Calculated properties

At the MACE-MPA-0 (machine-learned potential) level, YNi2Si2 [I4/mmm, no. 139] (+1.5% biaxial strain in the (001) plane) shows an E_strained − E_unstrained of 3.761 meV/atom and a ⟨σ_∥⟩ (tension positive) of 2.610 GPa.

At the GGA-PBEsol level, a sheet of BiSbSeTe2 (+1.5% biaxial strain in its plane) shows a mean nearest-neighbour (NN) spacing of 2.976 angstrom, an out-of-plane distance between the outermost atoms of 7.182 angstrom, a smallest first-neighbour distance of tellurium of 2.993 angstrom and a first-shell Te bond distance (max.) of 3.230 angstrom.

At the PET-MAD-S 1.6 (machine-learned potential) level, BaSrTiSnO6 [Pmmm, no. 47] (-1.2% biaxial strain in the (100) plane) shows a mean atomic volume of 12.8 Å3/atom.

At the PBE0 level, Ba2SrTi3O9 [Pmm2] (-1% uniaxial strain along [010]) shows a theoretical smallest direct gap of 4.610 eV.

At the LDA level, Pb4SSeTe2 [Fmmm, no. 69] shows an energy relative to the ordered Pmm2 structure of -2.194 meV/atom.

According to GGA-PBE, In3GaP2As2 [Cm, no. 8] (-1.6% biaxial strain in the (010) plane) has a mean atomic volume of 25.9 Å3/atom.

According to LDA, Ni3Sb [P6_3/mmc, no. 194] (remark: doubtful: it includes the strain energy of another functional's geometry) has a ΔE relative to Pmmn of 15.02 meV/atom.

At the MACE-MPA-0+D3(BJ) (machine-learned potential) level, TiPBr [P3m1, no. 156] (-0.5% biaxial strain in the (0001) plane) shows an E_strained − E_unstrained of 0.295 meV/atom and a ⟨σ_∥⟩ (tension positive) of -0.419 GPa.

At the SCAN level, C3Si5 [P3m1, no. 156] shows an average DOS within approximately ±0.2 eV of the Fermi level of 0.171 states/eV per atom.

At the GGA-PBE level, rock-salt indium(III) nitride (on the lattice of ZrN) shows a mean nearest-neighbour (NN) spacing of 2.298 angstrom and a ⟨d⟩ from the In site to its 6 NNs of 2.298 angstrom.

At the GGA-PBEsol level, cobalt metal [Fm-3m, no. 225] shows a mean nearest-neighbour (NN) spacing of 2.450 angstrom, a cell length a of 3.464 angstrom and a ⟨d⟩ from the Co site to its 12 NNs of 2.450 angstrom. In the lab, it shows a = 3.544 Å (β, fcc, 298 K).

According to GGA-PBE, KLiH2O2 [Pm, no. 6] (-2% biaxial strain in the (100) plane) has an E_strained − E_unstrained of 1.727 meV/atom and a ⟨σ_∥⟩ (tension positive) of -0.819 GPa.

According to GGA-PBE, Sn2S2SeTe [P3m1, no. 156] has an average DOS within approximately ±0.2 eV of the Fermi level of 0.237 states/eV per atom.

According to GGA-PBE, ZrNbCN [P4mm, no. 99] (+3% biaxial strain in the (001) plane) has an average DOS within approximately ±0.4 eV of the Fermi level of 0.410 states/eV per atom, an E_strained − E_unstrained of 38.93 meV/atom and a ⟨σ_∥⟩ (tension positive) of 16.40 GPa.

According to LDA, RuGe [Pm-3m, no. 221] has a mean atomic volume of 13.2 Å3/atom.

According to revPBE+D3(BJ), Ga2TeSe [R3m, no. 160] has a lowest zone-centre optic mode frequency (negative when imaginary) of 49.08 cm⁻¹.